Computed values

## Ca₄Sr₈Ba, (100)-oriented film, about 7 Å thick, orientation given in the ordered crystal's axes, with europium in place of the outermost calcium
EV93 results
magnetic moment: 1.23 μ_B/atom

## Ni₄W in C2/m
HISS results
remark: doubtful: it relaxed to a cell whose proportions differ from the given one's by over 8%
magnetic moment: 0.75 μ_B/atom

## Mn2NiAs in F-43m
DFT-PBEsol results
magnetic moment: 1.07 μ_B/atom

## CoPt3 in Pmmm, (110) surface, 8.8 Å film
vdW-DF results
magnetic moment: 0.73 μ_B/atom